Within r2SCAN on HSE06 geometries, a barium-for-hafnium substitution (BaHf) in monoclinic HfO2 (charge -1, spin 1/2, about C1 symmetry, nucleus: Hf with 7 O at 2.04 to 2.21 Å, 2.16 Å from the atom with the most spin) (remark: this charge is never the stable one) is found to have an integrated spin magnetization in the atom's Voronoi volume of -0.006 electrons.

Within PBEsol on HSE06 geometries, a boron-for-silicon substitution complexed with a sulfur-for-carbon substitution (BSi–SC) in 4H-SiC (4H polytype, charge 0, spin 1/2, on the hexagonal site of C and the hexagonal site of Si, about Cs symmetry, nucleus: Si with 3 C at 1.83 to 1.84 Å and 1 S at 2.23 Å, with the most spin) (remark: the cell is far too small for this state; sensitive to the k-mesh) is found to have an integrated spin magnetization in the atom's Voronoi volume of 0.100 electrons.